First-principles data

Calculations on a BaCrO4(001) slab [Cmcm] (7.9 Å thick) with TASK yield a calculated minimum direct band gap of 3.435 eV. As measured, bulk BaCrO4 (Pnma) has a band gap of 2.63 eV.